transition-state theory on r²SCAN+rVV10 run on amorphous TiO2 with 4.1 OH per nm², carrying the product of O-H* + Mo(PhEt)2 → O-Mo(PhEt)(PhEt·H)*, reaction Mo(PhEt)(PhEt·H)* + H2 → MoH(PhEt)* + PhEt·H2, 1.46 nm² cell, gas at 10 Pa (remark: not checked against measurements; a lower path may exist; one patch of a glass that a learned potential made; other bonds change too; the precursor's own reaction is doubtful) finished: Arrhenius parameter E_a for the rate constant from the adsorbed state at 250 °C = 0.75 eV, log10(A / s⁻¹) for the reaction from the adsorbed state at 250 °C = 10.7, common logarithm of the forward reaction rate coefficient (per second, from the adsorbed state) at 250 °C = 3.5, log10(k_rev/s⁻¹) at 250 °C = 13.0, log10 of the reactive sticking probability at 250 °C = -10.5
transition-state theory on optB88-vdW//r²SCAN+rVV10 run on amorphous SiO2 surface bearing 4.1 OH groups per nm², reaction [C7H5O2]* + HfCl4 → Cl* + [C7H5O2]HfCl3 at a full inhibitor layer of benzoic acid (bound by PhCOOH + OH* → C7H5O2* + H2O; 3.4 per nm²), at a gas pressure of 10 Pa, in a 1.45 nm² simulation cell (remark: not checked against measurements; an unconfirmed saddle; one patch of a glass that a learned potential made; the slab has a lower form; with estimated vibrations) finished: Arrhenius parameter E_a for the rate constant from the adsorbed state at 250 °C = 1.20 eV, common logarithm of the forward reaction rate coefficient (per second, from the adsorbed state) at 250 °C = 1.5, log10(k_rev/s⁻¹) at 250 °C = 6.3, log10 of the reactive sticking probability at 250 °C = -6.3
transition-state theory on r²SCAN+rVV10 run on clean molybdenum (110) surface, reaction MoO2Cl2 → MoO2Cl* + Cl* at a full inhibitor layer of phenylphosphonic acid (bound by PhPO3H2 → PC6H6O3* + ½ H2; 2.0 per nm²), at a gas pressure of 10 Pa, in a 1.54 nm² simulation cell (remark: not checked against measurements; an unconfirmed saddle; other bonds change too; with estimated vibrations) finished: Arrhenius parameter E_a for the rate constant from the adsorbed state at 400 °C = 0.98 eV, log10(A / s⁻¹) for the reaction from the adsorbed state at 400 °C = 13.2, common logarithm of the forward reaction rate coefficient (per second, from the adsorbed state) at 400 °C = 5.9, log10(k_rev/s⁻¹) at 400 °C = 10.0, base-10 logarithm of the per-site forward rate in s⁻¹ at 400 °C, assuming no reverse reaction = 4.2
transition-state theory on r²SCAN+rVV10 run on clean ruthenium (0001) surface, reaction HfCl4 → HfCl3* + Cl* at a full inhibitor layer of acetone (bound by acetone → C3H5O* + ½ H2; 4.4 per nm²), at a gas pressure of 10 Pa, in a 1.57 nm² simulation cell (remark: not checked against measurements; from a constrained structure, not a true saddle; the inhibitors move aside, over an unknown barrier; the top may be a constrained point on the way into the layer; with estimated vibrations) finished: Arrhenius parameter E_a for the rate constant from the adsorbed state at 250 °C = 0.16 eV, log10(A / s⁻¹) for the reaction from the adsorbed state at 250 °C = 13.2, common logarithm of the forward reaction rate coefficient (per second, from the adsorbed state) at 250 °C = 11.7, log10(k_rev/s⁻¹) at 250 °C = 4.2, base-10 logarithm of the per-site forward rate in s⁻¹ at 250 °C, assuming no reverse reaction = 3.9